Compound & Symmetry & Case & Functional & Result \\
\hline
cubic niobium monoxide & #221 & uniaxial strain ∥ [111]: +0.5% & HSE06 & DOS within ~0.2 eV of E_F 0.232 states/eV per atom; E_strain 0.330 meV/atom; uniaxial stress σ (positive in tension) 1.777 GPa \\
IrGe & Pnma & on the lattice of IrSi & PBEsol & DOS within ~0.2 eV of E_F 0.441 states/eV per atom \\
tetragonal ScZr2MgN & #123 & at the lattice parameters of ScZr2ZnN & SG4 & DOS within ~0.2 eV of E_F 0.449 states/eV per atom \\
tetragonal Ru3Al2Si & #123 & - & LDA+SOC & DOS within ~0.2 eV of E_F 0.595 states/eV per atom \\
trigonal Mg2Pd3Sn & #164 & - & LDA (VWN) & DOS within ~0.2 eV of E_F 0.353 states/eV per atom \\
rhombohedral VSn & #166 & at the lattice parameters of SiSn & LDA+SOC & DOS within ~0.2 eV of E_F 1.584 states/eV per atom; largest on-site spin moment 2.370 μB; magnitude of the largest atomic orbital magnetic moment 0.110 μB \\
cubic Mn2CoSn & #216 & uniaxial strain ∥ [111]: +2.4% & optB88-vdW & DOS within ~0.2 eV of E_F 1.332 states/eV per atom; Fermi-surface average of v_F 2.075 10⁵ m/s; spin polarization ratio near the Fermi energy -56.67 %; largest on-site spin moment 3.171 μB \\
cubic ScAgZn2 & #216 & - & MS-B86bl & DOS within ~0.2 eV of E_F 0.405 states/eV per atom; Fermi-surface average of v_F 6.219 10⁵ m/s \\
rock-salt InSe & Fm-3m & +0.75% biaxial strain in the (001) plane & PBEsol+SOC & DOS within ~0.2 eV of E_F 0.487 states/eV per atom; Fermi-surface average of v_F 8.641 10⁵ m/s \\
tetragonal Ta3NbRe2 & #123 & - & vdW-DF-cx & DOS within ~0.2 eV of E_F 0.409 states/eV per atom \\
orthorhombic Cu3Zn2Al & #65 & - & PBEsol+D3(BJ) & DOS within ~0.2 eV of E_F 0.202 states/eV per atom \\
MgCoNi2C & P4/mmm & - & r2SCAN & DOS within ~0.2 eV of E_F 0.631 states/eV per atom; free-carrier plasma energy averaged over all directions 3.265 eV; ab-plane unscreened plasma frequency 2.970 eV; c-axis Drude plasma frequency 3.785 eV; direction-averaged resistivity scaling figure of merit (ρ_0λ) 13.34 10⁻¹⁶ Ω m²; ρλ perpendicular to the c-axis 17.07 10⁻¹⁶ Ω m² \\